Formula	Space group	Method	Mean atomic volume [Å3/atom]
rhombohedral PbCdTe2	R-3m, rhombohedral	LDA	29.1